Simulation summary

V2O5 (Pnma), (001) surface, ending in half a plane of O over O, O, V, 2 O, V, V, 2 O, V, O, O, 2 O and O / r²SCAN+rVV10 / cleavage energy 26.6 meV/Å² / directionally averaged tensile surface stress 0.2 N/m